First-principles data

r²SCAN+rVV10 with HSE06 band edges run on Pmn21 Cu2ZnSiS4(110) on Fm-3m KCl(100) finished: valence band offset ΔE_v (positive if lower in KCl) = 2.69 eV, conduction band offset ΔE_c (positive if lower in KCl) = -1.20 eV
r²SCAN+rVV10 with HSE06 band edges run on monoclinic BiVO4(010) covered by rhombohedral Bi2Te2Se(0001) finished: valence band offset ΔE_v (positive if lower in BiVO4) = 2.24 eV, conduction band offset ΔE_c (positive if lower in BiVO4) = -0.605 eV
r²SCAN+rVV10 with HSE06 band edges run on hexagonal LaGa2(0001)/orthorhombic Al2TiO5(011) contact (remark: this method failed a lab check: a barrier's change between two metals on one substrate) finished: Schottky barrier Φ_n = 0.400 eV, Schottky barrier Φ_p = 4.32 eV
r2SCAN run on GdPt2Si2 in P4/nmm (remark: the magnetic order is undecided) finished: maximum local moment m_max = 7.09 Bohr magnetons, magnetization = 0.00 T, absolute spin polarisation at the Fermi level = 0.00 %, lowest energy among non-FM spin configurations, referenced to FM = -2 meV per magnetic atom
r²SCAN+rVV10 with HSE06 band edges run on cubic BP(110) covered by hexagonal PbI2(0001) [4H polytype] finished: valence band offset ΔE_v (positive if lower in BP) = -0.490 eV, conduction band offset ΔE_c (positive if lower in BP) = -0.241 eV
r²SCAN+rVV10 run on rhombohedral NaHF2(01-12)/cubic InP(110) finished: work of separation W_sep = 0.378 J/m2, shortest nearest-neighbor distance across the interface = 2.32 Å, interface dipole = -1.37 eV
r²SCAN+rVV10 with HSE06 band edges run on cubic TiN(100)/trirutile ZnSb2O6(100) contact (remark: this method failed a lab check: a barrier's change between two metals on one substrate) finished: Schottky barrier Φ_n = -0.369 eV, Schottky barrier Φ_p = 3.18 eV
r²SCAN+rVV10 run on rhombohedral GeTe(11-20)/rhombohedral CdCl2(0001) finished: work of separation W_sep = 0.201 J/m2, shortest nearest-neighbor distance across the interface = 3.54 Å, interface dipole = 0.0956 eV
r²SCAN+rVV10 run on face-centered cubic Rh(110)/orthorhombic InS(100) finished: shortest nearest-neighbor distance across the interface = 2.30 Å, interface dipole = -1.54 eV
a dielectric-dependent hybrid + spin-orbit coupling run on LaInO3/Ba0.5Sr0.5TiO3 on NdScO3(001) (remark: this method failed a lab check: barrier for electrons) finished: conduction band offset ΔE_c (positive if lower in LaInO3) = -1.55 eV
r²SCAN+rVV10 with HSE06 band edges run on MoS2 on Mo0.25W0.75Se2 (remark: this method failed a lab check: barrier for holes) finished: valence band offset ΔE_v (positive if lower in MoS2) = 0.870 eV
r²SCAN+rVV10 with HSE06 band edges run on MoxW1−xTe2 (x = 0.75)/MoSe2 vdW heterojunction (remark: this method failed a lab check: barrier for holes) finished: valence band offset ΔE_v (positive if lower in Mo0.75W0.25Te2) = -0.568 eV
r²SCAN+rVV10 with HSE06 band edges run on monoclinic Ga2O3(100) covered by tetragonal BaO2(001) finished: valence band offset ΔE_v (positive if lower in Ga2O3) = 1.91 eV, conduction band offset ΔE_c (positive if lower in Ga2O3) = 1.60 eV
r²SCAN+rVV10 with HSE06 band edges run on PtSeS on Mo0.25W0.75S2 finished: conduction band offset ΔE_c (positive if lower in Mo0.25W0.75S2) = -0.683 eV
HSE06 + spin-orbit coupling run on Al0.8125Ga0.1875P/GaP on GaP(001) finished: conduction band offset ΔE_c (positive if lower in Al0.8125Ga0.1875P) = 0.488 eV, valence band offset ΔE_v (positive if lower in GaP) = -0.478 eV, calculated bandgap of Al0.8125Ga0.1875P = 2.21 eV, calculated bandgap of GaP = 2.22 eV
r²SCAN+rVV10 with HSE06 band edges run on CdCl2/PdSe2 vdW heterojunction finished: conduction band offset ΔE_c (positive if lower in PdSe2) = 0.163 eV
r2SCAN run on CaLa5Se8 in I-4 finished: magnetic moment = 0.0 μ_B/atom
r²SCAN+rVV10 run on face-centered cubic Au(111)/tetragonal SrMoO4(112) finished: shortest nearest-neighbor distance across the interface = 2.27 Å, interface dipole = 0.433 eV
HSE06 with r²SCAN's spin-orbit shift run on WSeTe/WTe2 vdW heterojunction finished: calculated bandgap of WTe2 = 1.14 eV, calculated bandgap of WSeTe = 1.49 eV
r²SCAN+rVV10 run on orthorhombic ScGe(111)/rhombohedral MoS2(0001), fit 2 finished: shortest nearest-neighbor distance across the interface = 2.68 Å, interface dipole = -0.531 eV
r²SCAN+rVV10 with HSE06 band edges run on trigonal AgScSe2(10-10) covered by monoclinic GeS2(001) finished: valence band offset ΔE_v (positive if lower in AgScSe2) = -1.65 eV, conduction band offset ΔE_c (positive if lower in AgScSe2) = 0.456 eV
HSE06 with r²SCAN's spin-orbit shift run on YOBr on SbI3 finished: calculated bandgap of SbI3 = 2.42 eV, calculated bandgap of YOBr = 5.89 eV
r²SCAN+rVV10 run on orthorhombic LaRhO3(110)/orthorhombic Si2N2O(100) finished: shortest nearest-neighbor distance across the interface = 1.62 Å
r2SCAN run on a-SiO2/a-HfO2 interface with Sc–V oxide interlayer (cation ratio 75:25) (remark: a learned potential made the glass) finished: V_th shift = -0.195 V, thickness increase = 2.51 Å, ΔE per cation vs. crystalline oxide = 0.119 eV
r²SCAN+rVV10 run on trigonal Sc2C(0001)/rhombohedral CdCN2(01-12) finished: shortest nearest-neighbor distance across the interface = 2.19 Å, interface dipole = 0.475 eV
r2SCAN run on a-SiO2/a-HfO2 interface with Sc–Te oxide interlayer (cation ratio 75:25) (remark: a learned potential made the glass) finished: V_th shift = -0.342 V, thickness increase = 2.44 Å, ΔE per cation vs. crystalline oxide = 0.062 eV
HSE06 + spin-orbit coupling run on MgxZn1−xO (x = 0.125)/ZnO, (0001) orientation, at the in-plane lattice constant of Mg0.125Zn0.875O finished: conduction band offset ΔE_c (positive if lower in Mg0.125Zn0.875O) = -0.179 eV, calculated bandgap of Mg0.125Zn0.875O = 2.74 eV, calculated bandgap of ZnO = 2.47 eV
r2SCAN run on Zr6CoBi2 in P-62m finished: modulus of rigidity (G) = 63 GPa, elastic modulus = 160 GPa
r²SCAN+rVV10 run on Fm-3m GeTe(111) on Pnma SrV2O6(100) finished: work of separation W_sep = 0.233 J/m2, shortest nearest-neighbor distance across the interface = 1.94 Å, interface dipole = -1.58 eV
HSE06 + spin-orbit coupling run on Si1−xGex (x = 0.75)/Si, (110) orientation, at the in-plane lattice constant of Si0.25Ge0.75 finished: conduction band offset ΔE_c (positive if lower in Si0.25Ge0.75) = -0.466 eV, valence band offset ΔE_v (positive if lower in Si) = 0.432 eV, calculated bandgap of Si0.25Ge0.75 = 0.943 eV, calculated bandgap of Si = 0.909 eV
r²SCAN+rVV10 run on tetragonal Cu2WS4(001)/cubic Ge(110), fit 2 finished: work of separation W_sep = 0.362 J/m2, shortest nearest-neighbor distance across the interface = 2.42 Å, interface dipole = -0.0471 eV
r²SCAN+rVV10 with HSE06 band edges run on R3m BaTiO3(11-20) on Fd-3m Y2Ti2O7(110), fit 2 finished: valence band offset ΔE_v (positive if lower in Y2Ti2O7) = 0.0414 eV, conduction band offset ΔE_c (positive if lower in Y2Ti2O7) = -0.794 eV